DFT results

transition-state theory on ωB97M-V//r²SCAN+rVV10 predicts that the reaction O-H* + Ru(EtCp)2 → O-Ru(EtCp)* + EtCpH (Ru(EtCp)2 = bis(ethylcyclopentadienyl)ruthenium) at a full inhibitor layer of tris(dimethylamino)(methyl)silane (bound by SiMe(NMe2)3 + H* → SiC5H15N2* + C2H7N; 1.4 per nm²), less one molecule per cell, on amorphous SiO2 with 4.1 OH per 100 Å² of surface (1.45 nm² cell, gas at 10 Pa) (remark: not checked against measurements; one patch of a glass that a learned potential made; the slab has a lower form; with estimated vibrations) has a common logarithm of k_des in s⁻¹ for the volatile product at 250 °C of 1.8 and a log10 γ (γ = reaction probability per collision) at 250 °C of -16.0.